First-principles data

BaTeS₂(100) surface (P4̄2₁m) (7.2 Å thick film) was studied in PBEsol, where its ionization energy equals 5.45 eV.
Within LDA, a two-dimensional structure of GeSSe (P3m1) (layer count 1) (remark: doubtful) is found to have an ionization energy of 5.62 eV.
β-potassium bismuth sulfide(112̄0) surface (10.4 Å thick film) was studied in HSE06, where its ionization energy equals 4.76 eV.
Within HSE06@PBE, tetragonal silver gallium sulfide(110) surface (4.0 Å thick film) is found to have an ionization energy of 7.11 eV.
Within PBEsol, ordered MgCl₁.₅Br₀.₅(112̄0) surface (P6̄m2) (10.8 Å thick film) is found to have an ionization energy of 6.62 eV.
Within PBE+D3(BJ), the (11-20) surface of MgGeN2 (P3m1) (9.7 Å film) is found to have an ionization energy of 4.65 eV.
A sheet of Zr3TiSe8 (Pmm2) (1 layer) was studied in LDA (remark: doubtful), where its ionization energy equals 5.88 eV.
The (11-20) surface of YZnPO (R-3m) (3.8 Å film) was studied in PBEsol, where its ionization energy equals 4.77 eV.
Within r²SCAN, a sheet of ScSbSe2Te (R3m) (1 layer) (remark: doubtful) is found to have an ionization energy of 4.75 eV.
Within HSE06@PBE, a two-dimensional structure of HfZr₂S₆ (C2/m) (layer count 1) is found to have an ionization energy of 6.91 eV.
Within PW91, the (11-20) surface of SnSi2 (P3m1) (4.1 Å film, hydrogen-capped) is found to have an ionization energy of 5.12 eV.
Within LDA, a two-dimensional structure of ZrS₃ (zirconium trisulfide) is found to have an ionization energy of 6.19 eV.